First-principles data

In2Cu2Se3S (space group C2), magnesium dopant on an indium site, in the growth limit that most favours this defect by r2SCAN with HSE06 band edges -> formation energy with Fermi level in mid gap 0.52 eV
Ca3Al2O6 (calcium aluminum oxide) (space group I4/mmm), lithium dopant on a calcium site, 4e (0, 0, 0.18) by r2SCAN with HSE06 band edges (remark: further charges may be stable) -> unpaired electrons (charge 0) 1, unpaired electrons (charge -1) 0.00
C3H4BN2Cl3 (space group P-1), vacant hydrogen site, crystallographic site 2i, (x, y, z) = (0.45, 0.73, 0.86) by DD-RSH-CAM (remark: further charges may be stable) -> transition level above valence band (+1/0) 3.08 eV, transition level below conduction band (+1/0) 4.55 eV, transition level above valence band (0/-1) 3.63 eV, transition level below conduction band (0/-1) 4.00 eV
delta-WN (10-10), outermost layer W, subsurface N by DFT-r2SCAN -> work function 4.93 eV; vs experimental value: WN (phase not stated): work function = 5 eV (capacitor top electrode material)
Sr2Sb (strontium antimonide) (space group I4/mmm), (103) slab, outermost layer Sr, subsurface Sr and Sb and, on the other side, outermost layer Sr, subsurface Sb by r2SCAN+rVV10 -> mean surface energy 0.71 J/m², mean tensile surface stress averaged over directions 0.6 N/m
β-SrCN2 (space group R-3m), Sr vacancy, in the growth that favours it most by r2SCAN with HSE06 band edges (remark: further charges may be stable) -> formation energy with Fermi level at valence band top (charge 0) 5.80 eV, formation energy with Fermi level at valence band top (charge -1) 6.52 eV, formation energy with Fermi level at valence band top (charge -2) 8.35 eV
Y5Ge3 (yttrium germanide) (space group P63/mcm), neutral vacant germanium site, under germanium-rich conditions by DFT-r2SCAN -> defect formation energy 3.72 eV
In3GaP4 (indium gallium phosphide) (space group P-43m), antisite phosphorus on the gallium sublattice, in the growth limit that most favours this defect by r2SCAN with HSE06 band edges -> formation energy with Fermi level at valence band top (charge +2) 0.02 eV, formation energy with Fermi level at valence band top (charge +1) 0.94 eV, formation energy with Fermi level at valence band top (charge 0) 2.03 eV, formation energy with Fermi level at valence band top (charge -1) 3.71 eV, formation energy with Fermi level at valence band top (charge -2) 5.77 eV
InAlSb2 (indium aluminum antimonide) (space group R3m), (01-18) slab, outermost layer InAlSb2, subsurface InAlSb2, from the bulk band edges by DFT-HSE06 -> ionization energy 4.92 eV
FeNb3S6 (iron niobium sulfide) (space group P6322), (0001) slab, outermost layer half a plane of Fe, subsurface 3 S by DFT-r2SCAN -> work function 4.36 eV
La2InGa intermetallic (space group P4/mmm), (100) slab, outermost layer 2 La, subsurface InGa and, on the other side, outermost layer InGa, subsurface 2 La by DFT-r2SCAN -> mean surface energy 1.16 J/m², mean tensile surface stress averaged over directions 0.8 N/m
CrTiWO6 (space group P42nm), (100) surface, ending in 3 O over CrTiW by r2SCAN+U -> filled surface states above valence top 0.53 eV, tensile surface stress averaged over directions 1.3 N/m
cubic Sc2O3 (space group Ia-3), nitrogen–magnesium defect pair (N_{O}–Mg_{Sc}) by PBE0 (remark: Mg_Sc–N_O(+4) can rearrange into a lower defect; the host may rearrange around Mg_Sc–N_O(+4)) -> binding energy (positive if they attract) (Mg_Sc(0) + N_O(+4) → Mg_Sc–N_O(+4)) 1.53 eV
MnFeGe (space group P-3m1), (10-10) surface, ending in half a plane of Mn over FeGe by DFT-r2SCAN -> surface energy 1.58 J/m2
Zn5Te4Se (11-20) (space group P3m1), outermost layer Zn5Te4Se, subsurface Zn5Te4Se, from the bulk band edges by r2SCAN+rVV10 -> ionization energy 5.21 eV
CrWF6 (space group R-3), (01-12) surface, ending in F over 2 F by r2SCAN+U -> moment within spheres of topmost atoms (Cr) 3.05 μB, moment within spheres of topmost atoms (W) 0.83 μB
Cd8Te7Se (space group F-43m), vacant cadmium site, 16e (0.62, 0.62, 0.62) by DFT-HSE06 -> transition level above valence band (+2/0) 0.30 eV, transition level below conduction band (+2/0) 1.10 eV, transition level above valence band (0/-1) 0.43 eV, transition level below conduction band (0/-1) 0.97 eV, transition level above valence band (-1/-2) 0.51 eV, transition level below conduction band (-1/-2) 0.89 eV
Cs2LiScCl6 (space group R-3m), Cs vacancy, site 6c at 0 0 0.29 by r2SCAN+rVV10 with HSE06 band edges (remark: further charges may be stable) -> transition level above valence band (0/-1) 1.29 eV, transition level below conduction band (0/-1) 4.12 eV
HgCd3Te4 (mercury cadmium telluride) (space group P-43m), electron self-trapping by r2SCAN+rVV10 (remark: no self-trapped carrier was found) -> trapping energy 0.00 eV
CuGe2As3 (010) (space group Cc), outermost layer CuGeAs2, subsurface Ge2As2 by DFT-r2SCAN -> surface energy 0.72 J/m2
BiCuO2 (bismuth copper oxide) (space group P21/m), nitrogen dopant on an oxygen site, at (0.8, 0.25, 0.92), Wyckoff 2e, for the growth condition that minimizes the defect's E_f by r2SCAN+rVV10 with HSE06 band edges -> formation energy with Fermi level at valence band top (charge +1) 4.27 eV, formation energy with Fermi level at valence band top (charge 0) 3.79 eV, formation energy with Fermi level at valence band top (charge -1) 3.89 eV
wurtzite BeO, fluorine–boron defect pair (F_{O}–B_{Be}) by DFT-HSE06 (remark: B_Be–F_O(-4) can rearrange into a lower defect; B_Be–F_O(-4) may not be converged; B_Be–F_O can rearrange into a lower defect) -> net spin moment (charge -4) 0 μB
Mg4Pt15Sb (magnesium platinum antimonide) (space group P4/mmm) by DFT-r2SCAN -> energy of formation -0.55 eV/atom
GdHoTi2O7 (space group Fd-3m), disordered solid solution by DFT-r2SCAN (remark: The cell didn't keep the structure that is given, since the atoms of one kind of site moved 0.10 Å together, so its values are those of a distorted form) -> volume 11.8 Å³/atom